Computed values

BaSrIrBiO6 (space group P1) by DFT-PBEsol → formation energy per atom -1.79 eV/atom
MnP-type VS by DFT-PBEsol → formation energy per atom -1.06 eV/atom [lab value: VS (phase not stated): formation enthalpy = -188 kJ/mol (298 K)]